| formula | symmetry | functional | result |
|---|---|---|---|
| Pd$_{5}$PtTi$_{6}$ | Cmmm, #65 | r2SCAN meta-GGA | cell volume per atom 15.4 Å³/atom |
| Ca$_{2}$P$_{3}$Pa | C2/m, #12 | r2SCAN meta-GGA | energy offset between the first and second valence bands 0.00 eV |
| Ba4AgBi3O12 | Im-3m | r2SCAN meta-GGA | mean Bader atomic volume of silver 14.1 Å³; mean Bader atomic volume of barium 23.8 Å³; mean Bader atomic volume of bismuth 12.6 Å³; mean Bader atomic volume of oxygen 14.1 Å³ |
| Ag$_{2}$BiGeSe$_{4}$ | Pmn2$_{1}$, #31 | r2SCAN+rVV10 | ρλ figure of merit along the worst transport axis 372 ×10⁻¹⁶ Ω m² |
| Ca$_{2}$GaN | Cmcm, #63 | r2SCAN meta-GGA | elastic modulus c$_{44}$ 40.1 GPa; elastic modulus c$_{55}$ 30.9 GPa; elastic modulus c$_{66}$ 29.6 GPa |
| AsAu$_{2}$BiK$_{4}$ | Amm2, #38 | r2SCAN+rVV10 | energy above the ground-state hull 8 meV atom⁻¹; cohesive energy E$_{c}$ 2.65 eV atom⁻¹; density 5.48 g/cm³; ΔE$_{f}$ with SOC -0.524 eV atom⁻¹ |
| AgKNaSb | P2$_{1}$/m, #11 | r2SCAN+rVV10 shifted to the HSE06 gap | index of refraction at 589 nm for light polarized 37° from the c-axis 2.97; refractive index n$_{b}$ at 589 nm 4.00; n(589 nm) at 49° from the a axis 4.34 |
| Sc2SnC | R-3m | r2SCAN meta-GGA | CIELAB lightness L* 78; CIELAB red-green coordinate a* 0.00; colour coordinate b* 7; CIELAB chroma C* 7 |
| BIr$_{6}$Mg$_{2}$ | Fm$\bar{3}$m, #225 | r2SCAN meta-GGA | plasma energy ħω_p 4.56 eV; rms electron group velocity at E$_{F}$ 3.97 ×10⁵ m/s; ρ$_{0λ}$ product 10.2 ×10⁻¹⁶ Ω m² |
| DyGaMn | P$\bar{6}$2m, #189 | r2SCAN meta-GGA | DOS at E$_{F}$ 0.42 per eV per atom |
| C$_{21}$H$_{14}$BrFO$_{2}$S | P$\bar{1}$, #2 | r2SCAN+rVV10 shifted to the HSE06 gap | direct absorption onset at α = 1 μm⁻¹ 3.34 eV; theoretical onset energy in excess of the band gap E$_{g}$ 0.04 eV; direct absorption onset at α = 10 μm⁻¹ 3.47 eV; α at 589 nm (direct transitions only) 0.00 per μm; ideal PCE at 0.5 μm absorber thickness (direct transitions only) 2.1 % |
| AgMgP | F$\bar{4}$3m, #216 | r2SCAN meta-GGA | mean Bader atomic volume of magnesium 6.3 Å³; mean Bader atomic volume of silver 22.4 Å³; mean Bader atomic volume of phosphorus 28.2 Å³ |